Relaxed structures from a DFT study of H on Se's site in MgZnSe2 (P-4m2)

They can include metastable forms and reference structures, such as a clean host or a free molecule. Learned potentials proposed many of the starting structures, and made any amorphous part.

A periodic cell (HMg12Se23Zn12, net moment 1 μB), relaxed in HSE06:
48
Lattice="-4.0806 -8.1612 -5.8158 4.0806 -8.1612 5.8158 -8.1612 4.0806 5.8158" pbc="T T T"
Zn -2.152 -6.113 -3.009
Zn -2.025 -10.166 -2.876
Zn -6.553 -6.127 -2.619
Se -2.003 -12.235 -1.532
Se -6.097 -8.185 -1.501
Se -1.998 -8.149 -1.496
Se -6.095 -4.067 -1.507
Se -2.006 -4.085 -1.488
Mg 0.004 -16.012 0.047
Mg -4.044 -12.214 -0.037
Mg 0.021 -8.245 0.04
Mg -4.021 -8.141 0.012
Mg -4.028 -4.103 0.025
Mg 0.02 -3.989 0.039
Mg 0.004 -12.555 0.052
Mg -8.151 -8.184 0.057
Mg -8.147 -4.045 0.056
H -0.322 -14.288 0.527
Se 0.026 -10.384 1.489
Se -4.076 -10.203 1.51
Se -8.139 -6.118 1.536
Se 0.023 -6.117 1.485
Se -4.064 -2.045 1.53
Se 0.043 -1.852 1.493
Se -4.084 -6.129 1.557
Se -8.11 -2.019 1.551
Zn -2.013 -10.2 2.849
Zn -1.995 -2.05 2.847
Zn -6.094 -10.203 2.929
Zn 2.033 -10.235 2.937
Zn -2.001 -6.123 2.887
Zn 2.028 -6.126 2.92
Zn -6.099 -2.038 2.941
Zn -6.125 -6.139 2.96
Se -6.109 -12.223 4.341
Se -6.12 -8.192 4.343
Se -2.014 -8.176 4.267
Se 2.069 -8.171 4.291
Se -6.102 -4.086 4.326
Se -2.011 -4.071 4.272
Se -6.093 0.017 4.327
Mg -4.045 -8.179 5.82
Mg 0.026 -8.199 5.79
Mg -4.046 -4.081 5.815
Se -4.092 -6.124 7.332
Se -0.058 -6.119 7.303
Se -4.061 -2.064 7.365
Zn -2.108 -6.104 8.762

A periodic cell (HMg12Se23Zn12, charge -3), relaxed in HSE06:
48
Lattice="-4.0806 -8.1612 -5.8158 4.0806 -8.1612 5.8158 -8.1612 4.0806 5.8158" pbc="T T T"
Zn -5.428 -6.099 -3.373
Zn -2.84 -6.128 -3.057
Zn -2.053 -10.179 -2.864
Se -6.111 -8.11 -1.557
Se -6.146 -4.14 -1.56
Se -2.025 -12.238 -1.52
Se -1.988 -8.187 -1.47
Se -2.013 -4.061 -1.485
Mg -4.076 -8.194 -0.052
Mg -4.103 -4.055 -0.065
Mg 0.013 -8.302 0.039
Mg -8.119 -8.146 -0.026
Mg -8.167 -4.011 -0.019
Mg -0.014 -3.942 0.034
Mg -0.085 -12.812 0.242
Mg -0.069 -15.722 0.268
Se -0.004 -10.432 1.494
Se -4.109 -10.211 1.536
Se -8.161 -6.102 1.506
Se -4.097 -6.123 1.493
Se 0 -6.122 1.466
Se -4.051 -2.04 1.527
Se 0.023 -1.807 1.487
Se -8.172 -2.048 1.575
Zn -2.029 -10.269 2.925
Zn -6.133 -6.154 2.931
Zn -2.04 -6.132 2.876
Zn 2.005 -6.123 2.946
Zn -6.14 -2.022 2.863
Zn -1.99 -1.978 2.921
Zn -6.13 -10.218 2.995
Zn 1.987 -10.202 2.975
Se -2.048 -8.169 4.278
Se 2.049 -8.148 4.327
Se -6.1 -4.082 4.31
Se -2.008 -4.08 4.274
Se -6.13 0.007 4.328
Se -6.231 -12.248 4.375
Se -6.201 -8.155 4.351
Mg -4.111 -8.231 5.837
Mg -4.05 -4.083 5.822
Mg -0.002 -8.099 5.854
Mg 0.033 -4.146 5.859
H -7.011 -10.174 6.541
Se -4.147 -6.129 7.324
Se -4.086 -2.032 7.343
Se -0.07 -6.119 7.404
Zn -2.092 -6.083 8.729

A periodic cell (HMg12Se23Zn12, charge -2, net moment 1 μB), relaxed in HSE06 with forces of up to 0.19 eV/Å left:
48
Lattice="-4.0806 -8.1612 -5.8158 4.0806 -8.1612 5.8158 -8.1612 4.0806 5.8158" pbc="T T T"
Zn -2.64 -6.153 -3.156
Zn -5.43 -5.971 -3.235
Zn -2.047 -10.169 -2.848
Se -6.055 -8.034 -1.561
Se -2.037 -12.213 -1.475
Se -2.044 -8.124 -1.495
Se -6.062 -4.097 -1.494
Se -2.039 -4.141 -1.514
Mg -4.074 -8.185 0.026
Mg -0.026 -8.236 0.04
Mg -8.087 -8.138 -0.018
Mg -8.104 -4.062 0.017
Mg -4.048 -4.029 0.032
Mg -0.015 -4.011 0.016
Mg 0.038 -16.005 0.076
Mg -4.069 -12.267 0.057
Mg -0.093 -12.724 0.273
Se 0.01 -10.365 1.503
Se 0.017 -6.113 1.521
Se 0.014 -1.887 1.504
Se -4.087 -10.203 1.581
Se -8.146 -6.12 1.553
Se -4.088 -6.109 1.553
Se -8.24 -2.056 1.565
Se -4.078 -2.011 1.582
Zn -1.999 -10.237 2.944
Zn -2.028 -6.097 2.923
Zn -6.194 -2.039 2.902
Zn 2.017 -10.25 2.957
Zn -6.119 -10.199 3.044
Zn -6.123 -6.157 2.987
Zn 2.049 -6.109 2.993
Zn -2.003 -1.942 2.952
Se -6.082 -12.304 4.331
Se -2.031 -8.151 4.304
Se 2.044 -8.197 4.321
Se -6.123 -4.075 4.343
Se -2.03 -4.036 4.311
Se -6.107 -0.007 4.331
Se -6.176 -8.153 4.415
H -8.082 -10.246 5.284
Mg -4.08 -8.2 5.852
Mg 0.007 -8.126 5.851
Mg -4.068 -4.067 5.863
Se -4.078 -6.128 7.362
Se 0.084 -6.127 7.378
Se -4.058 -2.011 7.38
Zn -1.97 -6.139 8.692

A periodic cell (HMg12Se23Zn12, charge +1), relaxed in DD-RSH-CAM:
48
Lattice="-4.0806 -8.1612 -5.8158 4.0806 -8.1612 5.8158 -8.1612 4.0806 5.8158" pbc="T T T"
Zn -6.612 -6.123 -2.62
Se -2.029 -12.254 -1.522
Se -6.113 -8.181 -1.504
Se -2.027 -8.195 -1.468
Se -6.116 -4.064 -1.5
Se -2.031 -4.039 -1.456
Mg -0.014 -16.02 0.004
Mg -0.019 -12.549 0.011
Mg -4.078 -12.209 -0.046
Mg -4.082 -8.122 0.031
Mg -8.174 -4.084 0.028
Mg -4.087 -4.126 0.043
Mg 0.025 -8.277 0.072
Mg 0.032 -3.965 0.069
H -0.051 -14.287 0.707
Se -0.004 -6.12 1.448
Se 0.004 -10.412 1.478
Se -4.082 -10.197 1.476
Se -8.14 -6.13 1.508
Se -8.093 -2.016 1.491
Se -4.061 -2.047 1.489
Se 0.031 -1.83 1.476
Se -4.095 -6.129 1.556
Zn -2.041 -10.196 2.849
Zn -6.101 -10.202 2.903
Zn -10.18 -6.136 2.883
Zn -2.01 -6.121 2.893
Zn 2.008 -6.128 2.883
Zn -6.049 -2.039 2.941
Zn -2.008 -2.049 2.852
Zn -6.137 -6.139 2.963
Zn -9.674 -2.033 3.283
Se -6.125 -12.221 4.335
Se -6.142 -8.197 4.34
Se -2.033 -8.178 4.276
Se 2.045 -8.157 4.302
Se -6.135 -4.081 4.332
Se -2.034 -4.067 4.275
Se -6.117 0.015 4.329
Mg -0.002 -8.191 5.783
Mg -4.073 -8.13 5.783
Mg -4.066 -4.067 5.798
Mg -4.084 -0.036 5.855
Se -4.098 -6.111 7.304
Se -0.08 -6.114 7.267
Se -4.077 -2.063 7.34
Zn -6.126 -6.107 8.696
Zn -2.114 -6.103 8.748

A periodic cell (HMg12Se23Zn12, net moment 1 μB), relaxed in DD-RSH-CAM with forces of up to 0.12 eV/Å left:
48
Lattice="-4.0806 -8.1612 -5.8158 4.0806 -8.1612 5.8158 -8.1612 4.0806 5.8158" pbc="T T T"
Mg -4.06 -7.864 -5.509
H -3.208 -6.279 -4.395
Zn -6.223 -6.105 -3.135
Zn -2.024 -10.256 -2.878
Se -6.105 -8.107 -1.618
Se -2.064 -4.184 -1.578
Se -6.112 -4.144 -1.597
Se -2.046 -8.164 -1.545
Se -2.019 -12.286 -1.434
Mg -8.122 -8.169 -0.028
Mg -4.101 -8.157 -0.041
Mg -0.018 -8.216 0.008
Mg -8.129 -4.131 -0.033
Mg -4.096 -4.149 -0.036
Mg -0.032 -4.074 -0.013
Mg -0.083 -12.499 0.248
Se -0.007 -10.291 1.536
Se -4.133 -10.189 1.501
Se -8.152 -6.155 1.517
Se -4.131 -6.158 1.529
Se 0.002 -6.137 1.504
Se -8.026 -2.081 1.457
Se -4.056 -2.082 1.458
Se 0.028 -1.975 1.495
Zn -10.142 -2.124 2.718
Zn -2.079 -10.208 2.894
Zn 2.033 -6.152 2.944
Zn -2.055 -6.129 2.888
Zn -6.052 -2.067 2.925
Zn -2.025 -2.043 2.875
Zn -6.146 -10.21 2.963
Zn 2.016 -10.191 2.998
Zn -6.159 -6.191 2.985
Se -2.067 -8.169 4.295
Se -6.123 -4.11 4.335
Se -2.067 -4.076 4.285
Se -6.123 -0.02 4.333
Se -6.201 -12.209 4.43
Se 2.115 -8.138 4.436
Se -6.225 -8.225 4.452
Mg -4.089 -8.166 5.833
Mg -0.024 -8.166 5.807
Mg -4.083 -4.086 5.841
Mg -0.039 -4.073 5.806
Se -0.197 -6.114 7.296
Se -4.085 -2.035 7.332
Se -4.146 -6.122 7.355
Zn -2.162 -6.091 8.82

A periodic cell (HMg12Se23Zn12, charge -1), relaxed in DD-RSH-CAM with forces of up to 0.12 eV/Å left:
48
Lattice="-4.0806 -8.1612 -5.8158 4.0806 -8.1612 5.8158 -8.1612 4.0806 5.8158" pbc="T T T"
Zn -2.09 -10.135 -2.903
Zn -5.371 -6.093 -2.784
Zn -2.827 -6.096 -2.783
Se -2.062 -12.226 -1.564
Se -6.111 -8.152 -1.429
Se -2.043 -8.162 -1.449
Se -2.034 -4.05 -1.441
Se -6.116 -4.049 -1.401
Mg -4.029 -12.298 0.046
Mg -0.006 -8.253 0.035
Mg -8.165 -8.153 0.025
Mg 0.004 -3.977 0.038
H -0.008 -14.31 0.095
Mg -4.069 -8.212 0.06
Mg -8.175 -4.01 0.073
Mg -4.065 -3.987 0.071
Se 0.043 -10.42 1.442
Se -8.182 -6.105 1.529
Se -4.07 -6.106 1.516
Se -0.006 -6.118 1.468
Se -0.039 -1.825 1.462
Se -4.015 -10.244 1.554
Se -8.443 -2.02 1.61
Se -4.163 -1.986 1.611
Zn -6.071 -10.215 2.926
Zn -1.946 -10.247 2.949
Zn -6.122 -6.108 2.912
Zn -2.027 -6.124 2.922
Zn 2.025 -6.129 2.891
Zn -6.325 -2.024 2.913
Zn -2.052 -1.978 2.949
Se 2.009 -8.204 4.234
Se -6.064 -12.275 4.283
Se -6.071 -8.156 4.296
Se -1.993 -8.169 4.331
Se -6.129 -4.075 4.332
Se -1.993 -4.071 4.318
Se -6.125 0.02 4.327
Mg -8.164 -11.994 5.685
Mg -8.159 -8.46 5.722
Mg -4.055 -4.085 5.812
Mg -4.055 -8.222 5.855
Mg 0.052 -8.129 5.869
Se -3.957 -6.132 7.319
Se -4.057 -2.048 7.339
Se 0.329 -6.128 7.4
Zn -6.061 -6.194 8.683
Zn -1.819 -6.14 8.677

A periodic cell (HMg12Se23Zn12, charge -2, net moment 1 μB), relaxed in DD-RSH-CAM:
48
Lattice="-4.0806 -8.1612 -5.8158 4.0806 -8.1612 5.8158 -8.1612 4.0806 5.8158" pbc="T T T"
Zn -2.582 -6.182 -3.177
Zn -5.498 -5.945 -3.242
Zn -2.06 -10.154 -2.86
Se -6.057 -8.024 -1.553
Se -2.058 -12.201 -1.476
Se -2.032 -8.125 -1.467
Se -2.036 -4.16 -1.506
Se -6.071 -4.093 -1.47
Mg -4.074 -8.182 0.023
Mg -8.084 -8.132 -0.017
Mg -8.107 -4.064 0.03
Mg -4.045 -4.042 0.03
Mg -0.02 -4.009 0.025
Mg -4.066 -12.265 0.064
Mg -0.017 -8.241 0.056
Mg -0.105 -12.733 0.223
Se 0.011 -10.388 1.477
Se -8.145 -6.121 1.548
Se -4.084 -6.113 1.544
Se 0.028 -6.114 1.515
Se 0.009 -1.861 1.469
Se -4.098 -10.2 1.571
Se -8.22 -2.05 1.557
Se -4.069 -2.019 1.567
Zn -1.998 -10.244 2.933
Zn -2.02 -6.099 2.925
Zn -6.177 -2.04 2.911
Zn -1.994 -1.942 2.948
Zn 2.01 -10.261 2.955
Zn -6.119 -6.15 2.993
Zn 2.061 -6.114 3.002
Zn -6.13 -10.199 3.052
Se -6.07 -12.309 4.346
Se -2.031 -8.156 4.314
Se 2.039 -8.207 4.34
Se -2.026 -4.035 4.326
Se -6.165 -8.147 4.435
Se -6.119 -4.073 4.366
Se -6.109 -0.01 4.357
H -8.124 -10.238 5.264
Mg -8.112 -11.888 5.876
Mg -4.072 -8.195 5.855
Mg 0.005 -8.133 5.852
Mg -4.062 -4.067 5.865
Se -4.08 -6.125 7.354
Se 0.067 -6.132 7.367
Se -4.054 -2.009 7.361
Zn -1.98 -6.145 8.709

A periodic cell (HMg12Se23Zn12, charge -3), relaxed in DD-RSH-CAM:
48
Lattice="-4.0806 -8.1612 -5.8158 4.0806 -8.1612 5.8158 -8.1612 4.0806 5.8158" pbc="T T T"
Zn -5.45 -6.098 -3.352
Zn -2.811 -6.131 -3.048
Zn -2.056 -10.167 -2.87
Se -2.032 -12.228 -1.518
Se -6.118 -8.11 -1.538
Se -6.155 -4.139 -1.539
Se -2.003 -4.067 -1.463
Se -1.977 -8.182 -1.446
Mg -4.076 -8.188 -0.055
Mg -4.102 -4.061 -0.069
Mg -4.043 -12.306 0.043
Mg 0.021 -8.308 0.05
Mg -8.122 -8.146 -0.022
Mg -8.176 -4.01 -0.013
Mg -0.008 -3.937 0.045
Mg -0.067 -15.708 0.249
Mg -0.083 -12.824 0.221
Se -0.004 -10.45 1.477
Se -4.108 -10.209 1.518
Se -8.163 -6.1 1.493
Se -4.096 -6.122 1.48
Se 0.002 -6.122 1.454
Se -4.056 -2.043 1.511
Se 0.02 -1.789 1.47
Se -8.179 -2.046 1.57
Zn -2.029 -10.272 2.921
Zn -6.134 -6.151 2.928
Zn -2.039 -6.133 2.877
Zn 2.006 -6.123 2.949
Zn -6.144 -2.023 2.869
Zn -1.992 -1.975 2.917
Zn -6.129 -10.216 2.993
Zn 1.986 -10.213 2.969
Se -2.049 -8.172 4.293
Se 2.043 -8.157 4.331
Se -6.099 -4.083 4.326
Se -2.006 -4.078 4.287
Se -6.13 0.006 4.345
Se -6.226 -12.249 4.382
Se -6.196 -8.151 4.358
Mg -4.114 -8.232 5.837
Mg -4.048 -4.081 5.821
Mg 0.001 -8.101 5.853
H -7.019 -10.174 6.522
Se -4.144 -6.129 7.309
Se -4.087 -2.033 7.331
Se -0.067 -6.121 7.394
Zn -2.092 -6.085 8.734

A periodic cell (HMg12Se23Zn12, net moment 1 μB), relaxed in DD-RSH-CAM:
48
Lattice="-4.0806 -8.1612 -5.8158 4.0806 -8.1612 5.8158 -8.1612 4.0806 5.8158" pbc="T T T"
Zn -2.17 -6.113 -3.009
Zn -2.025 -10.163 -2.877
Zn -6.522 -6.128 -2.636
Se -2.005 -12.234 -1.517
Se -6.098 -8.187 -1.485
Se -1.996 -8.145 -1.48
Se -6.097 -4.065 -1.491
Se -2.003 -4.089 -1.472
Mg 0.003 -16.008 0.048
Mg -4.044 -12.216 -0.035
Mg 0.024 -8.245 0.042
Mg -4.021 -8.14 0.01
Mg -4.029 -4.103 0.022
Mg 0.023 -3.989 0.04
Mg 0.001 -12.559 0.053
Mg -8.151 -8.187 0.059
Mg -8.148 -4.041 0.059
H -0.326 -14.288 0.505
Se 0.025 -10.387 1.473
Se -4.074 -10.202 1.493
Se -8.138 -6.118 1.52
Se -4.084 -6.129 1.542
Se 0.023 -6.117 1.472
Se -8.12 -2.017 1.546
Se -4.065 -2.046 1.515
Se 0.042 -1.85 1.477
Zn -1.995 -2.048 2.849
Zn -6.092 -10.203 2.928
Zn -2.012 -10.201 2.85
Zn 2.032 -10.238 2.936
Zn -2.002 -6.123 2.888
Zn 2.027 -6.126 2.921
Zn -6.101 -2.038 2.942
Zn -6.125 -6.141 2.961
Se -2.014 -8.176 4.282
Se 2.067 -8.173 4.306
Se -6.102 -4.087 4.34
Se -2.01 -4.071 4.286
Se -6.09 0.02 4.34
Se -6.11 -12.221 4.357
Se -6.121 -8.195 4.36
Mg -4.046 -8.18 5.82
Mg 0.025 -8.197 5.792
Mg -4.046 -4.082 5.815
Se -4.093 -6.125 7.316
Se -0.049 -6.119 7.292
Se -4.061 -2.066 7.353
Zn -2.108 -6.101 8.759

A periodic cell (HMg12Se23Zn12, net moment 1 μB), relaxed in DD-RSH-CAM:
48
Lattice="-4.0806 -8.1612 -5.8158 4.0806 -8.1612 5.8158 -8.1612 4.0806 5.8158" pbc="T T T"
Mg -4.11 -7.892 -5.518
Zn -6.161 -6.212 -3.126
Se -6.103 -8.153 -1.574
Se -2.046 -8.107 -1.569
Se -6.081 -4.196 -1.637
Se -2.036 -4.132 -1.551
Se -1.949 -12.288 -1.386
Mg -8.115 -4.143 -0.073
Mg -8.129 -8.167 -0.013
Mg -4.076 -8.169 -0.03
Mg -0.014 -8.196 -0.01
Mg -4.086 -4.135 -0.042
Mg -0.007 -4.054 0.003
Mg 0.079 -12.475 0.229
H -0.904 -14.448 1.356
Se -8.018 -2.084 1.416
Se 0.018 -10.274 1.525
Se -4.097 -10.204 1.502
Se -8.143 -6.139 1.514
Se -4.098 -6.15 1.517
Se 0.033 -6.125 1.504
Se -4.033 -2.089 1.473
Se 0.05 -1.981 1.537
Zn -10.139 -2.017 2.685
Zn -2.046 -10.233 2.901
Zn -6.131 -6.153 2.949
Zn -2.024 -6.134 2.881
Zn -6.057 -2.057 2.91
Zn -2.017 -2.076 2.906
Zn -6.113 -10.225 2.951
Zn 2.043 -10.178 2.974
Zn -10.155 -6.15 2.963
Zn 2.06 -6.129 2.957
Se -2.028 -8.182 4.282
Se -6.106 -4.097 4.327
Se -2.034 -4.107 4.308
Se -6.113 -0.012 4.326
Se -6.208 -12.203 4.435
Se -6.142 -8.199 4.375
Se 2.102 -8.132 4.42
Mg -4.055 -8.157 5.81
Mg -0.011 -8.174 5.825
Mg -4.068 -4.079 5.835
Mg 0.004 -4.093 5.823
Se -4.114 -6.123 7.343
Se -0.149 -6.126 7.323
Se -4.064 -2.038 7.336
Zn -2.127 -6.088 8.812

A periodic cell (HMg12Se23Zn12, atomic moments summing to 0.4 μB), relaxed in r2SCAN+rVV10:
48
Lattice="-4.0806 -8.1612 -5.8158 4.0806 -8.1612 5.8158 -8.1612 4.0806 5.8158" pbc="T T T"
Mg -4.094 -7.891 -5.509
Zn -6.164 -6.208 -3.141
Se -6.085 -4.2 -1.654
Se -6.106 -8.147 -1.598
Se -2.044 -8.109 -1.588
Se -2.034 -4.139 -1.576
Se -1.953 -12.28 -1.406
Mg -8.113 -4.143 -0.071
Mg -8.13 -8.168 -0.015
Mg -4.078 -8.171 -0.031
Mg -0.013 -8.195 -0.008
Mg -4.086 -4.135 -0.045
Mg -0.006 -4.058 0.002
Mg 0.072 -12.474 0.232
H -0.924 -14.425 1.41
Se -8.015 -2.08 1.434
Se 0.018 -10.274 1.547
Se -4.094 -10.204 1.526
Se -8.14 -6.14 1.533
Se -4.095 -6.15 1.536
Se 0.04 -6.125 1.529
Se -4.028 -2.089 1.492
Se 0.05 -1.986 1.555
Zn -10.141 -2.024 2.672
Zn -6.115 -10.228 2.949
Zn -2.043 -10.236 2.91
Zn -6.125 -6.15 2.95
Zn -2.022 -6.13 2.879
Zn -6.055 -2.061 2.904
Zn -2.014 -2.074 2.908
Zn 2.04 -10.18 2.978
Zn -10.154 -6.148 2.957
Zn 2.068 -6.129 2.968
Se -2.027 -8.181 4.261
Se -6.106 -4.097 4.309
Se -2.035 -4.104 4.289
Se -6.115 -0.016 4.305
Se -6.203 -12.209 4.411
Se -6.144 -8.201 4.357
Se 2.11 -8.134 4.409
Mg -4.051 -8.155 5.805
Mg -0.011 -8.175 5.822
Mg -4.068 -4.079 5.836
Mg 0.001 -4.091 5.823
Se -0.155 -6.128 7.338
Se -4.12 -6.124 7.364
Se -4.065 -2.037 7.355
Zn -2.131 -6.095 8.807
